Crystal & Space group & Case & lab value & Theory & Remark & Formation energy [eV atom⁻¹] \\
\hline
Na2TaNbO6 & P4/mmm & - & - & PBEsol & - & -2.65 \\
chromium(III) chloride (CrCl$_{3}$) & - & isolated sheet & - & PBE & doubtful: it includes the strain energy of another functional's geometry & -1.18 \\
NbWSe4 & Cm & sheet, 1 layer & - & PET-OMAD-S (machine-learned potential) & doubtful: it includes the strain energy of another functional's geometry & -0.73 \\
Pt$_{4}$NiPd$_{3}$Si$_{8}$ & Pm & - & - & PBEsol & - & -0.68 \\
CrWMo2O12 & P1 & - & - & PBEsol & - & -1.94 \\
AgGaSeS & I2$_{1}$2$_{1}$2$_{1}$ & - & - & SevenNet-l3i5+D3(BJ) (machine-learned potential) & - & -0.48 \\
CdGeN2 & P3m1 & - & - & PET-OMat-S (machine-learned potential) & - & 0.28 \\
Cs2LiSbI6 & Amm2 & - & - & PBEsol & doubtful: it includes the strain energy of another functional's geometry & -1.16 \\
MoW$_{2}$S$_{3}$Se$_{3}$ & - & isolated sheet & - & PBEsol & - & -0.78 \\
Co3Ir6Ag2Cu & Pm & - & - & r2SCAN & doubtful: it includes the strain energy of another functional's geometry & 0.20 \\
indium nitride (InN) & - & - & formation enthalpy = -4.6 kcal/mol (wurtzite, 298 K) & revPBE+D3(BJ) & doubtful: it includes the strain energy of another functional's geometry & 0.04 \\
La$_{3}$Ti$_{2}$AlO$_{9}$ & P$\bar{3}$m1 & - & - & PBEsol & doubtful: it includes the strain energy of another functional's geometry & -3.26 \\
Bi$_{4}$SeS$_{3}$I$_{4}$ & Pm & - & - & r2SCAN & - & -0.56 \\
Ru$_{2}$PSb & Pmn2$_{1}$ & - & - & PBEsol & doubtful: it includes the strain energy of another functional's geometry & -0.22 \\
hafnium diselenide (HfSe$_{2}$) & P6$_{3}$/mmc & isolated sheet, 1-layer slab & - & PBE+D3(BJ) & - & -1.06 \\
Co3Ir & Pmm2 & - & - & PET-OMat-S (machine-learned potential) & - & 0.01 \\
CaAgP & P-62m & - & - & AM05 & - & -0.78 \\
Pb5SSe2Te2 & R3m & - & - & r2SCAN & - & -0.60 \\
Hf$_{2}$P$_{2}$S & P$\bar{3}$m1 & - & - & PBE & - & -0.82 \\
TaNbWRu$_{9}$ & P3m1 & - & - & PBE & doubtful: it includes the strain energy of another functional's geometry & -0.10 \\
chromium tribromide (CrBr$_{3}$) & - & isolated sheet & - & WC & doubtful: it includes the strain energy of another functional's geometry & -0.96 \\
diindium pentatelluride (In$_{2}$Te$_{5}$) & Cmc2$_{1}$ & - & In2Te5 (phase not stated): formation enthalpy = -175.3 kJ/mol, or -0.2596 eV/atom (298.15 K) & PBE+D3(BJ) & - & -0.18 \\
Pb$_{3}$Se$_{2}$Te & P2$_{1}$/m & - & - & PBE & doubtful: it includes the strain energy of another functional's geometry & -0.49 \\
Li$_{4}$H$_{3}$O$_{3}$Cl & P2$_{1}$/m & - & - & SevenNet-0 (machine-learned potential) & - & -1.66 \\
CaMgH$_{4}$ & P2$_{1}$/m & - & - & LDA & - & -0.60 \\
SnGe$_{4}$Si$_{4}$C$_{3}$ & Cm & - & - & PBE & - & 0.39 \\
Fe$_{2}$Ni$_{3}$ & Immm & - & - & LDA & doubtful: it includes the strain energy of another functional's geometry & 0.01 \\
CdZnSeS & I2$_{1}$2$_{1}$2$_{1}$ & - & - & PET-OMat-S (machine-learned potential) & - & -0.68 \\
TiSnAs$_{2}$Te$_{2}$ & Imm2 & - & - & PET-OMAD-S (machine-learned potential) & - & -0.31 \\
C14 SrMg$_{2}$ & P6$_{3}$/mmc & - & formation enthalpy = -21.3 kJ/mol (MgZn2 type (C14), 298 K) & PBE & doubtful: it includes the strain energy of another functional's geometry & -0.09 \\
ZnCdGeSiO$_{6}$ & Pc & - & - & r2SCAN & - & -1.91 \\
IrPtGeSi & Pmn2$_{1}$ & - & - & r2SCAN & - & -0.61 \\